Calculated properties

With hybrid DFT (HSE06), we obtain for Ta substituting for Ti in LiNbO3-type MgTiO3 (space group R3c) (1 in 8) a calculated largest eigenvalue gap in the neighborhood of the Fermi level of 4.638 eV, a calculated energy separation between the highest filled and lowest empty states of 0.000 eV, a total magnetization of the cell of 1 Bohr magnetons and a max. atomic spin moment ms of 0.258 Bohr magnetons. When undoped MgTiO3 (geikielite, R-3) is measured, the band gap is 3.7 eV.

Calculations on an indium substitutional on zinc (9-fold site) in Pt2Zn3Sn2 (space group No. 194) (1 of 18 replaced) with rMS-RPBEl (remark: doubtful: it includes the strain energy of another functional's geometry) yield a substitution energy of 0.45 eV.